Calculated properties

* Si$_{36}$N$_{22}$C$_{28}$H$_{54}$ model of a-SiCN:H at 39 at% H, reaction Si-C + HF → Si-F + H-C of one molecule with one Si-C bond, for one representative 1.89 Å Si–C bond, attacked Si coordinated by 3 N and 1 C, leaving C by 2 H and 2 Si, at 107°, 110° and 115° to the breaking bond: r2SCAN on r2SCAN+rVV10 geometries (remark: not checked against measurements; the glass is a bond-switching model) reactant complex energy with respect to the isolated molecule and the empty glass -0.26 eV
* Si$_{27}$C$_{18}$O$_{45}$H$_{54}$ model of organosilicate glass (SiCOH) with a methyl-to-silicon ratio of 2:3, reaction Si-O + HF → Si-F + H-O of one molecule with one Si-O bond, single typical site: bond length 1.63 Å, Si under attack with 3 O and 1 C neighbors, departing O with 2 Si neighbors and a bond angle of 145°: rev-vdW-DF2 on r2SCAN+rVV10 geometries (remark: not checked against measurements; the glass is a bond-switching model) reactant complex energy with respect to the isolated molecule and the empty glass -0.35 eV